At the PET-OMat-S (machine-learned potential) level, LaLuS3 in #156 (remark: without LO-TO splitting) shows an ω_max(Γ) of 279 cm^-1.